Calculated properties

We ran r2SCAN on orthorhombic Fe5RuPd4 (Cmmm) ((100) biaxial strain, ε = -3%) and found that its magnetic moment per atom is 1.7 μB/atom. We ran r2SCAN on trigonal AgAu5Ga2Bi2 (P3m1) and found that its density of states N(E) averaged over approximately EF ± 0.2 eV is 0.363 states/eV per atom. When tetragonal La2Ir4GaPb3 (P-4m2) is calculated with LDA, the density of states N(E) averaged over approximately EF ± 0.2 eV is 0.599 states/eV per atom. We ran rVV10 on triclinic C10H18Br2N4Se2Sn (P-1) and found that its ΔEf is -0.2 eV per atom. We ran r2SCAN on tetragonal MgAg2SiSe4 (I-42m) (remark: without LO-TO splitting) and found that its highest phonon wavenumber at q = 0 (without LO–TO splitting) is 412 1/cm. When monoclinic SrPb2SnTe3S (Pm) is calculated with r2SCAN, the average volume per atom is 34 Å³ per atom. When trigonal Cd2MgSe2Te (P3m1) is calculated with WC (remark: doubtful: it includes the strain energy of another functional's geometry), the ΔEf is -0.6 eV per atom. When triclinic C4H20B4Cl2N2O6 (P-1) (under 2 GPa pressure) is calculated with rVV10, the theoretical E_gap is 3.7 eV.